Calculated properties

Within SevenNet-l3i5 (machine-learned potential), tetragonal Lu2SnO (#129) is found to have a volume of 20 Å³ per atom.
tetragonal Co4AuSn5 (#123) (same cell size and shape as Co4AuGa5) was studied in LAK, where its theoretical band gap equals 0.0 eV.
Within WC, trigonal Ta4V5 (#164) is found to have a theoretical band gap of 0.0 eV.
Within DFT-PBEsol, hexagonal PtNi6Ge (#187) (AFM stacking of FM (0001) layers) is found to have a volume of 11 Å³ per atom.